MVS run on BaSr3Hf4O12 (space group P4/mmm), on the lattice of BaSr3Ti4O12 finished: calculated minimum direct band gap = 4.801 eV
ωB97X run on RbCsAu4P2 (rubidium cesium gold phosphide) (space group I-4m2) finished: calculated minimum direct band gap = 5.189 eV
WC run on NaRa2O6I (space group Fm-3m) finished: calculated minimum direct band gap = 2.346 eV
HSE06+D3 run on vanadium pentafluoride (VF5) (space group P4/n), under an applied pressure of 6 GPa (remark: doubtful: two programs disagree under rVV10) finished: calculated minimum direct band gap = 5.386 eV
GGA-PBEsol run on PbCd3TeSSe2 (space group Cm) finished: calculated minimum direct band gap = 1.469 eV
v2-sregTM run on B4PAsSb2 (space group R3m), -0.5% uniaxial strain along [11-20] finished: calculated minimum direct band gap = 1.343 eV
HSE run on CaZrGeO5 (space group C2/c), biaxially strained by +1.6% in the (001) plane, cell otherwise fixed finished: calculated minimum direct band gap = 5.536 eV
r2SCAN+D3(BJ)-ATM run on Lu2Hf2O7 (space group C2/m) finished: calculated minimum direct band gap = 4.845 eV
r²SCAN run on Sc4Cu4O4SSe3 (space group P4mm) finished: calculated minimum direct band gap = 1.555 eV
TM run on BaLaS2F (space group P4/nmm), (100)-plane biaxial strain: +1% finished: calculated minimum direct band gap = 0.585 eV
DD-RSH-CAM run on SrAgI2Br (space group C2) finished: calculated minimum direct band gap = 4.921 eV
HSE run on YAgSn2S4 (space group P2/m) finished: calculated minimum direct band gap = 1.334 eV